Computed values

the gas-phase reaction Mo(SiMe3)F5 → MoF5 + SiMe3 | PBE0-D3(BJ) | length of the Mo-Si bond to the dissociating ligand before dissociation 2.617 Å | overall Wiberg-Mayer bond order between the leaving ligand and the rest of the complex 0.65 | relaxed force constant of the bond that breaks 117 N/m | Σq_Bader over the atoms of the leaving ligand, reactant state 0.58 e | ΔE$_{elec}$ for dissociation into unrelaxed fragments 217 kJ mol⁻¹